Computed values

When tetragonal titanium hydride (at a (001) biaxial strain of +1.6%) is calculated with AM05 (remark: doubtful: the average over energy may be far from the value at the Fermi level itself, and can even change the other way), the electronic density of states near the Fermi level (within about 0.4 eV) is 0.344 states/eV per atom.